According to r2SCAN meta-GGA, LiCaTiH₆ (F4̄3m) has a net magnetization of 0.11 Bohr magnetons per atom.